ωB97X run on rhombohedral CuNa5SbAs [R3m, No. 160] finished: calculated band gap = 4.9 eV
HISS+SOC run on cubic Ni2Ti [Fd-3m, No. 227] finished: N(E) within ~0.2 eV of EF = 0.394 states/eV per atom, polycrystalline shear modulus in the Voigt-Reuss-Hill approximation = 77.11 GPa, E_Hill = 206.5 GPa, elastic tensor component C11 = 340.6 GPa, elastic tensor component C12 = 150.1 GPa, elastic tensor component C44 = 66.92 GPa